DFT results

the reaction RhCl3* → RhCl2* + Cl* on Al/Rh-terminated RhAl(110) precovered with 4.9 C2H5 per nm², 1.01 nm² cell by RPBE//rev-vdW-DF2 (remark: the layer rearranges into a higher form than its reference, and a lower one may exist; further bonds break past the saddle) -> activation energy from the adsorbed reactant 0.42 eV, apparent activation energy relative to the gas-phase reactant -0.57 eV, transition-state destabilisation relative to the clean surface, both energies referenced to the gas (positive = less stable) 2.39 eV
reaction Al(iPr-amd)I2* → Al(iPr-amd)I* + I* on Al/Cu-terminated θ-CuAl2(101), iPr-amd: N,N'-diisopropylacetamidinate by r2SCAN+rVV10//rev-vdW-DF2 (remark: the same calculation in rev-vdW-DF2 missed its lab check) -> activation energy from the adsorbed reactant 0.10 eV, apparent activation energy relative to the gas-phase reactant -1.41 eV
*OCFO → *CO2 + *F over Cu(111) by r2SCAN+rVV10//rev-vdW-DF2 (remark: the same calculation in rev-vdW-DF2 missed its lab check) -> activation energy from the adsorbed reactant 0.59 eV
loss of one F atom from adsorbed MoO2F2 to the Mo(110) surface, leaving MoO2F* and F*, at a CH3 precoverage of 7.1 per nm², in-plane cell area 1.12 nm² by rev-vdW-DF2 (remark: this method missed its lab check on clean surfaces' barriers; the barrier may be too high, as the path starts above the reactants' lowest state; the saddle has no imaginary mode on a rigid slab) -> activation energy from the adsorbed reactant 1.01 eV, apparent activation energy relative to the gas-phase reactant -2.02 eV, transition-state destabilisation relative to the clean surface, both energies referenced to the gas (positive = less stable) 1.59 eV
the reaction SiH2I2* → SiHI2* + H* on Si-terminated CoSi2(111) precovered with 1.8 PF3 per nm², 1.12 nm² cell by optB88-vdW//rev-vdW-DF2 (remark: the same calculation in rev-vdW-DF2 missed its lab check on clean surfaces' barriers) -> activation energy from the adsorbed reactant 0.61 eV, reverse activation barrier from the separately adsorbed products 1.40 eV
reaction Ru(CH2CHCH2)2(cod)* → Ru(cyclo[CCH2CH2CHCHCH2CH2CH])(CH2CHCH2)2* + H* on Ru(0001) precovered with 7.5 O per nm², 1.59 nm² cell, cod: 1,5-cyclooctadiene by rev-vdW-DF2 (remark: this method missed its lab check on clean surfaces' barriers; the barrier may be too high, as the path starts above the reactants' lowest state) -> activation energy from the adsorbed reactant 1.39 eV, transition-state destabilisation relative to the clean surface, both energies referenced to the gas (positive = less stable) 0.65 eV
*PF3 → *PF2 + *F over Rh(100) by RPBE//rev-vdW-DF2 -> activation energy from the adsorbed reactant 1.09 eV, apparent activation energy relative to the gas-phase reactant -0.17 eV
CH3C(CH)CH3* → CH3C(C)CH3* + H* step on Al-terminated D0₂₃-ZrAl3(110) by rev-vdW-DF2 (remark: this method missed its lab check) -> activation energy from the adsorbed reactant 0.86 eV
reaction Ru(acac)3* → Ru(acac)2* + acac* on Al-terminated RuAl(100) precovered with 22.3 Ru per nm², 1.61 nm² cell, acac: acetylacetonate by rev-vdW-DF2 (remark: this method missed its lab check on clean surfaces' barriers; the barrier may be too high, as the path starts above the reactants' lowest state; the search may have missed a lower arrangement of the layer; only an estimate, as no saddle converged) -> activation energy from the adsorbed reactant 0.49 eV, apparent activation energy relative to the gas-phase reactant -6.81 eV
reaction HN(CH3)2* → N(CH3)2* + H* on Al-terminated γ-TiAl(110) precovered with 17.5 Al per nm², in-plane cell area 1.37 nm² by optB88-vdW//rev-vdW-DF2 (remark: the same calculation in rev-vdW-DF2 missed its lab check on clean surfaces' barriers) -> activation energy from the adsorbed reactant 0.79 eV, reverse activation barrier from the separately adsorbed products 1.23 eV, apparent activation energy relative to the gas-phase reactant -0.35 eV, transition-state destabilisation relative to the clean surface, both energies referenced to the gas (positive = less stable) -0.24 eV
*SiHF2 → *SiF2 + *H over Ir(100) by RPBE//rev-vdW-DF2 (remark: the saddle is mainly another motion than the bond's breaking) -> activation energy from the adsorbed reactant 0.01 eV
reaction Mo(N(CH3)2)2* → Mo(CH3NCH2)(N(CH3)2)* + H* on Si-terminated Mo5Si3(110) by optB88-vdW//rev-vdW-DF2 (remark: the same calculation in rev-vdW-DF2 missed its lab check) -> activation energy from the adsorbed reactant 0.64 eV